With r²SCAN, we obtain for an O atom (bonded to 2 In and 1 Ga; 2.54 Å from the defect) at an O vacancy holding one H (charge -1; as H on metal; the missing O was bonded to 1 In, 1 Ga and 1 Zn; nearest metals Ga at 1.4 Å, In at 1.8 Å, Zn at 2.2 Å, In at 3.2 Å and Zn at 3.3 Å) in amorphous mixed oxide of indium, gallium and zinc in the atomic proportions 4:2:3 (remark: not checked against measurements; a learned potential made the glass; it may ionize in a larger cell; metals trap two of the electrons, and in HSE06 such forms are almost never as stable as charge +1; without the cell's charged background, about 0.2 eV higher per unit of positive charge; with the core hole its sign may differ) an initial-state O 1s core-level binding energy shift relative to the O average in the defect-free film of -0.22 eV and a defect-induced initial-state shift in the O 1s binding energy of the same atom of -0.34 eV.

With PBEsol (partly with r2SCAN force constants) + T-matrix and Boltzmann transport, we obtain for a F_{As} center in zinc blende aluminum arsenide (zero net charge, vacancy-interstitial-type complex with fluorine off-center, concentration 1x10^20 cm^-3) (remark: the same calculation in r2SCAN missed its lab check) a reduction in lattice thermal conductivity at 300 K of 66 % and an increase in thermal resistivity at 300 K of 28 m K/kW.

With ωB97M-V/C-PCM//B3LYP-D4, we obtain for the aqueous oxidation of the Si-Si bond of Si(OH)3-SiH3 (a cluster model of silicon) by H2O2 with NH3 (3 further explicit waters, etchant at 1 mol/L, its parts already together, multistep oxidation) (remark: this method missed its lab check) a Gibbs free energy of activation ΔG‡ at 25 °C for the greatest climb from the reactants or any previously reached minimum of 55.0 kJ/mol and a log10 of the pseudo-first-order Eyring rate constant per bond in s⁻¹ at 25 °C and 1 mol/L preassociated etchant of 3.2.

Calculations on the reaction H2 → H* + H* (dissociative adsorption) on molybdenum (110) surface with half a monolayer of oxygen adsorbed in three-fold hollows in a (2×1) pattern (surface cell area 1.12 nm²) with RPBE//r2SCAN+rVV10 (remark: r2SCAN+rVV10 missed its lab check on barriers) yield a forward reaction barrier from the adsorbed state of 0.05 eV, a transition-state energy relative to the separated reactants of 0.27 eV, an energy barrier of the reverse step of 0.75 eV and a ΔE‡_overall, largest rise from any state to a subsequent one of 0.27 eV.

With rev-vdW-DF2//r2SCAN+rVV10, we obtain for the etch step (*O)2Si(OH)2 + FNO(g) → (*O)2SiF(OH) + OH(NO)(g) (FNO replacing OH) on hydroxylated (0001) surface of α-quartz SiO2 with 9.7 geminal silanol groups nm⁻² (surface unit cell of 1.44 nm²) (remark: r2SCAN+rVV10 missed its lab check on barriers; a lower path may exist) an intrinsic barrier from the adsorbed state of 0.56 eV, a transition-state energy relative to the separated reactants of 0.33 eV, a reverse barrier from the adsorbed products of 0.85 eV and an overall activation barrier including product desorption (maximum energy increase from any state to a subsequent one) of 0.56 eV.

Calculations on IM2 along the aqueous-phase pathway for Si–N bond breaking by the H2PO4⁻ anion in the Si(NHSiH3)2(OH)-NHSiH3 cluster model of silicon nitride (3 further explicit waters, etchant at 1 mol/L, associative path; at this point: adduct) with B3LYP-D4/C-PCM yield a Si–N distance to the leaving group of 2.075 Å.

With rev-vdW-DF2, we obtain for SiMe3(OMe) adsorbed on bare C54-TiSi2(001) (coverage 0.64 per nm², reacted: split into SiC3H9 (on Si and Ti) and CH3O (on Ti), 1 Si-O bond opened) (remark: not checked against measurements; the thin slab distorts; the surface is metastable, as it has a lower form; other products may be lower) a reactive adsorption energy E_ads vs. gas-phase adsorbate (more negative = stronger binding) of -1.54 eV.

With PBEsol on HSE06 geometries, we obtain for a Cr_{Ga} center in hexagonal gallium nitride (charge 0, spin 3/2, about C1 symmetry, nucleus: Ga with 4 N at 1.94 to 1.96 Å, 3.21 Å from the atom with the most spin) (remark: the isotropic part lacks core polarization) a ⁶⁹Ga isotropic hyperfine coupling of 26.1 MHz and a b(⁶⁹Ga) (axial hf term, A∥ = a + 2b) of 1.01 MHz.

Calculations on a vacancy on Ge's site in rutile GeO2 (P42/mnm) (charge -4) with r²SCAN (remark: a lower structure may have been missed; this charge state may not be the stable one) yield a radial distance r from the vacancy site to each of the 6 nearest O atoms of 1.99 Å.

With r2SCAN+rVV10, we obtain for the etch reaction CoCl2(s) + 2 Hacac(g) → Co(acac)2(g) + 2 HCl(g) of CoCl2 in its bulk form (R-3m) (remark: another spin state is close in energy) an overall reaction energy per removed atom of 1.73 eV.

Calculations on gaseous [Ag(iPr-amd)]2 (iPr-amd: N,N'-diisopropylacetamidinato) with PBE0-D3(BJ) yield a molecular dipole of 0.00 D, a HOMO level of -5.21 eV, a calculated HOMO–LUMO gap of 4.94 eV, a zero-point vibrational correction of 1286.3 kJ/mol, a S° at T = 298 K of 773 J/(mol K) and a harmonic IR peak position of the most intense band of 1593 cm⁻¹.

With r2SCAN-D4//ωB97X-D3(BJ), we obtain for gaseous GeMe(OMe)2 (name: dimethoxo(methyl)germanium) (remark: not checked against measurements) an ionisation energy (vertical) of 7.73 eV, an adiabatic ionisation potential (AIP) of 6.67 eV, an EA_v of 1.05 eV, an EA (adiabatic) of 1.88 eV and a vertical detachment energy (VDE) of the anion of 2.47 eV.

Calculations on the reaction MoF6 → MoF6* (between the inhibitors) at a full inhibitor layer of ethanol (bound by EtOH → C2H5O* + ½ H2; 6.7 per nm²) on clean (100)-oriented TiN surface (1.78 nm² surface unit cell) with optB88-vdW//r2SCAN+rVV10 (remark: not checked against measurements; its electronic state is in doubt; the adsorbed precursor is ionized, so this holds only at about one per cell; the top may be a constrained point on the way into the layer) yield a transition-state energy relative to the adsorbed state of 1.16 eV.

With scalar-relativistic r2SCAN, we obtain for an isolated neutral H–Zn atom pair (lowest-lying electronic state obtained) a HOMO energy at 0.05 Å of -3.31 eV, a HOMO energy at 0.07 Å of -3.29 eV, a HOMO energy at 0.1 Å of -3.27 eV, a HOMO energy at 0.125 Å of -3.26 eV, a HOMO energy at 0.15 Å of -3.27 eV and a HOMO energy at 0.2 Å of -3.30 eV.

Calculations on polar orthorhombic (Pca21) HfO2 ((101) film at -2% biaxial strain, uniform polarization reversal with oxygen crossing the cation planes, through Pbcm) with r²SCAN (remark: the same calculation in r2SCAN+rVV10 missed its lab check; real films switch at far lower fields) yield an intrinsic E_c from the steepest slope of the path (forward) of 16.8 MV/cm and a backward intrinsic coercive field (maximum-slope estimate from the switching path) of 16.8 MV/cm.

With r2SCAN+rVV10, we obtain for a surface Ru atom (bonded to 9 Ru, and to 2 C and Mg of the adsorbate; 0.1 Å above the adsorbate-free surface's top heavy atom; one of 2 alike) beside intact adsorbed MgCp2 on clean Ru(0001) surface (at a coverage of 0.99/nm²) (remark: partly dissociated, with a bond stretched by over 18%) a d_min(Ru–Ru) of 2.63 Å, a largest bonded Ru–Ru distance of 2.78 Å, a shortest Ru–C_ads bond distance of 2.44 Å, a distance from Ru to its farthest bonded C neighbour in the adsorbate of 2.46 Å and a d(Ru–Mg_ads) of 3.12 Å.